Computed values

Formula, Case, Theory, Length of the additional Ni-Cl bond between the two reactants [Å], Bond order (Mayer) of the additional Ni···Cl bonding interaction between the reactants, net charge of the first reactant fragment from Hirshfeld population analysis [e], net unpaired spin population on the atoms from the first reactant
reactant complex of the gas-phase silylation Ni(acac)2 + SiH2Cl2 → Ni(SiHCl2)(acac) + Hacac, "triplet; Hacac: acetylacetone (enol), acac: acetylacetonate", ωB97X-V, 2.79, 0.16, -0.01, 1.98